| compound | symmetry | case | functional | remark | E_surf [J/m2] |
|---|---|---|---|---|---|
| Sc3Au2Ga4 (001) surface | C2/m | d_slab = 7.3 Å | PET-MAD-S 1.6 (machine-learned potential) | - | 1.26 |
| WZ aluminum arsenide (11-20) surface | - | d_slab = 14.0 Å | r²SCAN | - | 0.79 |
| Sr5Ca | P4/mmm | (110) surface, 13.1 Å film | PET-MAD-S 1.6 (machine-learned potential) | - | 0.40 |
| AgCu (11-20) surface | R-3m | d_slab = 8.3 Å | vdW-DF-cx | - | 1.60 |
| TaNbC2 | P4/nmm | (100) surface, 7.9 Å film | r²SCAN+SOC | doubtful: it includes the strain energy of another functional's geometry | 3.36 |
| Tl2HgSiSe4 (100) surface | I-42m | d_slab = 11.9 Å | r²SCAN | - | 0.17 |
| Hf8Al (001) surface | I4/mmm | d_slab = 4.3 Å | PET-OMat-S (machine-learned potential) | - | 1.37 |
| Hf2Ti3Ge4 (010) surface | P2_1/c | d_slab = 3.4 Å | r²SCAN+SOC | doubtful: it includes the strain energy of another functional's geometry | 2.19 |
| Au2In (100) surface | Cmc2_1 | d_slab = 4.4 Å | vdW-DF-cx | doubtful: it includes the strain energy of another functional's geometry | 1.01 |
| CaPdZnGa (11-20) surface | R3m | d_slab = 6.5 Å | PBEsol | - | 1.03 |
| V2Mo13 (110) surface | P-1 | d_slab = 8.3 Å | PET-OMAD-S (machine-learned potential) | - | 3.50 |
| PdNiSn2 (11-20) surface | P-3m1 | d_slab = 8.0 Å | r²SCAN | - | 1.23 |
| RuRh3 (311) surface | Pm-3m | d_slab = 9.1 Å | HSE06 | doubtful: it includes the strain energy of another functional's geometry | 2.83 |
| Ca3NiAl3Si2 (10-10) surface | P-62m | d_slab = 11.8 Å | HSE06 | doubtful: it includes the strain energy of another functional's geometry | 1.12 |
| BaInGe | P3m1 | (11-20) surface, 11.4 Å film | mBEEF | doubtful: it includes the strain energy of another functional's geometry | 0.55 |
| RhNi4 (110) surface | I4/m | d_slab = 11.9 Å | PBEsol | - | 2.76 |